KP4N7 (space group Pnma) | r²SCAN | bulk-to-shear modulus ratio: 1.41 | vl: 8.99 km s⁻¹ | transverse acoustic velocity: 5.43 km s⁻¹ | average sound speed v_avg: 6.00 km s⁻¹ | θD: 785 K | κ_min: 2.1 W/m·K
La₄PtPS₂ (space group No. 10) | r²SCAN+rVV10 (remark: metallic, and in good metals electrons carry most of the heat) | bulk-to-shear modulus ratio: 2.51 | vl: 4.27 km s⁻¹ | transverse acoustic velocity: 2.18 km s⁻¹ | average sound speed v_avg: 2.44 km s⁻¹ | θD: 243 K | κ_min: 0.54 W/m·K
PdCu3Au (space group C2/c) | r²SCAN (remark: metallic, and in good metals electrons carry most of the heat) | bulk-to-shear modulus ratio: 3.71 | vl: 4.29 km s⁻¹ | transverse acoustic velocity: 1.91 km s⁻¹ | average sound speed v_avg: 2.16 km s⁻¹ | θD: 270 K | κ_min: 0.80 W/m·K
Mn₂RhTe₆ (space group No. 162) | r²SCAN+rVV10 (remark: metallic, and in good metals electrons carry most of the heat) | bulk-to-shear modulus ratio: 2.32 | vl: 3.00 km s⁻¹ | transverse acoustic velocity: 1.57 km s⁻¹ | average sound speed v_avg: 1.75 km s⁻¹ | θD: 177 K | κ_min: 0.39 W/m·K